Formula, System, Theory, Remark, Result
"bare cubic TaN(100), distorted", "reaction H2 → H* + H* (with one H going to the surface's N), 1.54 nm² cell", r²SCAN+rVV10, a structure isn't fully relaxed; the ideal slab's distortion is peculiar to this cell, Bader charge on the reacting Ta atom in the transition state 1.78 e; Bader charge on the reacting N atom in the transition state -1.59 e
amorphous Ta2O5 with 4.7 OH/nm², "reaction MoOF4 → MoOF3* + F*, 1.27 nm² cell", r²SCAN+rVV10, one patch of a glass that a learned potential made; the slab has a lower form, Bader charge on the reacting Ta atom in the transition state 3.05 e; Bader charge on the reacting O atom in the transition state -1.15 e; Bader charge on the reacting Mo atom in the transition state 2.97 e; Bader charge on the reacting F atom in the transition state -0.70 e